La2CoPt3Ge4 (C222), Rh substituting for Pt (4-fold site), 1 in 9 by GGA-PBEsol → substitutional energy 0.15 eV
Co3 Ge2(101̄1) slab (R3̄m), 4.2 Å thin film by LDA+SOC → DOS near EF (about ±0.2 eV) 1.288 states/eV per atom, maximum spin magnetic moment on a single atom 1.265 Bohr magnetons, maximum absolute site-resolved orbital moment m_orb 0.073 Bohr magnetons